DFT results

RPBE//rev-vdW-DF2 predicts that an adlayer of atomic C on Al-terminated D023-ZrAl3(110) (surface cell area 1.47 nm²) (remark: not checked against measurements; the surface itself rearranges; at best metastable in rev-vdW-DF2; lies above a mixture of thinner and denser layers in rev-vdW-DF2; may be far too high, as forms that rebuild the surface were set aside) has a mean formation energy per adsorbate (8.2 per nm², against CH4(g) and H2(g)) of 2.30 eV.
optB88-vdW//rev-vdW-DF2 gives an adlayer of Me-amd on Al/Cu-terminated θ-CuAl2(101) (1.41 nm² cell, Me-amd: N,N'-dimethylacetamidinate) (remark: not checked against measurements) a mean formation energy per adsorbate (0.7 per nm², against CH4(g), NH3(g) and H2(g)) of 2.67 eV, a mean formation energy per adsorbate (1.4 per nm², against CH4(g), NH3(g) and H2(g)) of 2.61 eV and a mean formation energy per adsorbate (4.3 per nm², against CH4(g), NH3(g) and H2(g)) of 3.33 eV.
optB88-vdW//rev-vdW-DF2 gives NH on Ir(100) (surface cell area 1.19 nm²) (remark: the surface itself rearranges; lies above a mixture of thinner and denser layers in rev-vdW-DF2) a mean formation energy per adsorbate (9.2 per nm², against NH3(g) and H2(g)) of 0.16 eV.
RPBE//rev-vdW-DF2 gives an adsorbed layer of CH3C on Al-terminated NiAl(100) (surface cell area 1.0 nm²) (remark: not checked against measurements; a forced packing, past saturation) a mean formation energy per adsorbate (12.1 per nm², against CH4(g) and H2(g)) of 4.25 eV.
optB88-vdW//rev-vdW-DF2 gives an adlayer of CuCp on Al/Cu-terminated η2-CuAl(001) (axes b < c < a) (surface cell area 1.48 nm²) (remark: not checked against measurements) a mean formation energy per adsorbate (0.7 per nm², against Cu(s), CH4(g) and H2(g)) of 5.25 eV, a mean formation energy per adsorbate (1.4 per nm², against Cu(s), CH4(g) and H2(g)) of 5.11 eV, a mean formation energy per adsorbate (2.0 per nm², against Cu(s), CH4(g) and H2(g)) of 5.21 eV, a mean formation energy per adsorbate (2.7 per nm², against Cu(s), CH4(g) and H2(g)) of 5.16 eV, a mean formation energy per adsorbate (3.4 per nm², against Cu(s), CH4(g) and H2(g)) of 5.31 eV and a mean formation energy per adsorbate (4.1 per nm², against Cu(s), CH4(g) and H2(g)) of 5.45 eV.
rev-vdW-DF2 gives NH2* on Si/Ti-terminated Ti5Si3(0001) (surface cell area 1.44 nm²) (remark: not checked against measurements; the surface itself rearranges; the program warned about an electronic state) a mean formation energy per adsorbate (12.5 per nm², against NH3(g) and H2(g)) of -0.40 eV.
rev-vdW-DF2 gives SiCl on Rh(100) (surface cell area 1.16 nm²) (remark: a forced packing, past saturation) a mean formation energy per adsorbate (12.0 per nm², against SiH4(g), HCl(g) and H2(g)) of -2.42 eV and a mean formation energy per adsorbate (13.8 per nm², against SiH4(g), HCl(g) and H2(g)) of -1.73 eV.
r2SCAN+rVV10//rev-vdW-DF2 gives CH3C* on Al/Ru-terminated RuAl(110) (surface cell area 1.01 nm²) (remark: not checked against measurements; a forced packing, past saturation; the slab's lower magnetic state isn't used) a mean formation energy per adsorbate (11.8 per nm², against CH4(g) and H2(g)) of 2.56 eV.